Calculated properties

Calculations on As on Ga's site in zinc-blende GaP (space group F-43m) (charge -1, spin 1/2, about C3v symmetry, nucleus: P with 4 Ga at 2.35 to 2.36 Å, 5.39 Å from the atom with the most spin, mean of 3 alike) with DD-PBE0 on HSE06 geometries (remark: a mean over unlike nuclei or directions) yield an atomic spin population (Voronoi partitioning) of 0.012 electrons.
With detailed balance with unit sticking on rev-vdW-DF2, we obtain for NHNH/Ir(100) (remark: this method missed its lab check on binding energies) a desorption rate constant at 200 °C, log10(k/s⁻¹) of -15.8, a desorption rate constant at 300 °C, log10(k/s⁻¹) of -9.9 and a desorption rate constant at 400 °C, log10(k/s⁻¹) of -5.8.